Within r2SCAN meta-GGA, the (001) surface of Y2Zr8O19 (P-4m2) (ending in O over Zr, O, O and Y, from the bulk band edges) is found to have an electron affinity of 5.05 eV.
Within r2SCAN+U, the (001) surface of ScCrO3 (Pnma) (ending in O over 2 O and Sc, from the bulk band edges) is found to have an electron affinity of 2.33 eV.
Within HSE06 hybrid DFT, a (010) slab of PbTi2O6 (C2/m, No. 12) (PbTi2O6-terminated, with PbTi2O6 beneath, from the bulk band edges) is found to have an electron affinity of 5.63 eV.
Within HSE06 hybrid DFT, a (114) slab of α-HgI2 (P42/nmc, No. 137) (terminated by a half layer of I, with a half layer of Hg, a half layer of I and I beneath, from the bulk band edges) is found to have an electron affinity of 4.68 eV.
A (010) slab of C8H12MnN10O2 (Cc, No. 9) (H-terminated, with H, H, H, 2 C, NH, N (out of ON2), C, C, H, N, ON (out of ON2), N, Mn and H beneath, from the bulk band edges) was studied in r2SCAN+rVV10, where its electron affinity equals 1.52 eV.
A (112) slab of CaCu2F8 (I422, No. 97) (F-terminated, with 2 F beneath, from the bulk band edges) was studied in r2SCAN meta-GGA, where its electron affinity equals 7.74 eV.
A (100) slab of lisiguangite (BiCuPtS3) (Bi-terminated, with Cu, 3 S, Bi, 2 Pt, Cu and 3 S beneath, from the bulk band edges) was studied in r2SCAN meta-GGA, where its electron affinity equals 2.68 eV.
Within HSE06 hybrid DFT, the (010) surface of CrO3 (Ama2) (ending in O over O, from the bulk band edges) is found to have an electron affinity of 6.13 eV.